Simulation summary

HSE06 on r²SCAN geometries gives a Ga atom (bonded to 4 O; 3.30 Å from the defect) at an O vacancy holding two H (charge 0; as two H on metals; the missing O was bonded to 1 In, 1 Ga and 1 Zn; nearest metals Zn at 2.6 Å, In at 2.6 Å, Ga at 2.7 Å, Zn at 2.9 Å and Zn at 3.2 Å) in amorphous InGaZnO4 of low density (5.53 g/cm³) (remark: such values missed their lab check; a learned potential made the glass; the sign means little, as η is near 1) a quadrupole coupling C_Q of ⁷¹Ga of 16.0 MHz.